Simulation summary

Calculations on the metathesis reaction IrCl₃(g) + SiH₃N(CH₃)₂(g) → Ir(N(CH₃)₂)Cl₂(g) + SiH₃Cl(g) with ωB97X-D3(BJ) yield a ΔS of reaction at 1 bar and 298 K of -29.7 J/(mol K) and a zero-point energy correction to the reaction enthalpy of 0.9 kJ mol⁻¹. Calculations on a pair made of substitutional indium and substitutional selenium (In_Si–Se_Si) in diamond cubic Si [Fd3̄m] (net spin 0 μB at charge +1 and 1 μB at charge 0) with HSE06 + one-dimensional multiphonon theory (remark: from an extrapolated curve; other routes probably dominate; such values missed their lab check badly, and real capture can be far faster) yield a direct multiphonon electron capture cross-section at 300 K, charge state +1 of 3.7e-15 cm², a direct multiphonon electron capture cross-section at 150 K, charge state +1 of 8.1e-16 cm², a direct multiphonon electron capture cross-section at 450 K, charge state +1 of 8e-15 cm², an electron capture coefficient Cn at 300 K by direct multiphonon capture, initial charge state +1 of 7.7e-08 cm³/s and an Ea of the electron capture cross section around 300 K, defect initially in charge state +1 of 0.06 eV.